Simulation summary

HSE06 run on La,Y-codoped polar orthorhombic (Pca2_1) HfO2 with La on 3.12% and Y on 3.12% of the cation sites and compensating vacancies on 1.56% of the O sites, σ = 0, single SQS configuration, Hf30LaYO63 (remark: not checked against measurements) finished: cell parameter a = 5.264 angstrom, cell length b = 5.052 angstrom, c-axis length = 5.096 angstrom
PBEsol run on layered hexagonal (held flat) Al0.75Sc0.25N with Hf on 6.25% of the cation sites and compensating vacancies on 2.08% of the cation sites, clamped to the wurtzite phase's (0001) plane at +1% biaxial strain, one quasi-random Al32Sc12Hf3N48 cell (remark: not checked against measurements) finished: cell parameter a = 3.315 angstrom, c-axis length = 4.425 angstrom
LDA run on layered hexagonal (held flat) AlN with Zn on 4.17% of the cation sites and Ge on 4.17% of the cation sites, stress-free, one quasi-random Al44Zn2Ge2N48 cell (remark: not checked against measurements) finished: cell parameter a = 3.278 angstrom, c-axis length = 4.145 angstrom
PBEsol run on sphalerite-structure GaN:(Sr,Hf) with 12.5 at.% Sr and 12.5 at.% Hf relative to all cations, σ = 0, single SQS configuration, Ga36Sr6Hf6N48 (remark: not checked against measurements) finished: cell parameter a = 4.673 angstrom
PBEsol run on AlN with dual cation substitution by Zn (16.7%) and Zr (16.7%) in the layered-hexagonal (h-BN-type) phase, layers held planar, on a wurtzite-phase (0001) template at -2% epitaxial strain, single quasirandom Al32Zn8Zr8N48 supercell (remark: not checked against measurements) finished: cell parameter a = 3.161 angstrom, c-axis length = 4.775 angstrom
LDA run on sphalerite-structure ZnO:(Na,Y) with 4.17 at.% Na and 4.17 at.% Y relative to all cations, σ = 0, single SQS configuration, Zn44Na2Y2O48 (remark: not checked against measurements) finished: cell parameter a = 4.532 angstrom
PBEsol run on Sc-doped zinc-blende ZnO (8.33% of cation sites) with 4.17% compensating cation vacancies, σ = 0, single SQS configuration, Zn42Sc4O48 finished: cell parameter a = 4.549 angstrom
PBEsol run on rock salt AlN with In on 8.33% of the cation sites and Lu on 8.33% of the cation sites, stress-free, one quasi-random Al40In4Lu4N48 cell (remark: not checked against measurements) finished: cell parameter a = 4.182 angstrom
HSE06 run on polar orthorhombic (Pca21) HfO2 with Y on 6.25% of the cation sites and H on 3.12% of the anion sites, stress-free, one quasi-random Hf30Y2O62H2 cell (remark: not checked against measurements) finished: cell parameter a = 5.253 angstrom, cell length b = 5.048 angstrom, c-axis length = 5.082 angstrom
r2SCAN+rVV10 run on Al0.75Sc0.25N with dual cation substitution by Ca (8.33%) and Zr (8.33%) in the layered-hexagonal (h-BN-type) phase, layers held planar, σ = 0, single SQS configuration, Al28Sc12Zr4Ca4N48 (remark: not checked against measurements) finished: cell parameter a = 3.492 angstrom, c-axis length = 4.377 angstrom
LDA run on rock salt AlN with Ca on 4.17% of the cation sites and Ge on 4.17% of the cation sites, stress-free, one quasi-random Al44Ca2Ge2N48 cell (remark: not checked against measurements) finished: cell parameter a = 4.055 angstrom
PBEsol run on perovskite (BaTiO3)_8 containing 1 substitutional Pb at Ba positions, fully relaxed, R3m, pseudocubic setting, a ≤ b ≤ c (remark: not checked against measurements) finished: lattice parameter along the a axis = 3.984 angstrom, unit-cell dimension b = 3.984 angstrom, cell length c = 3.984 angstrom, V/f.u. = 63.25 Å³, average bond angle at the anions bridging octahedra = 172.0 deg, maximum absolute deviation of the lattice angles α, β, γ from 90° = 0.2 deg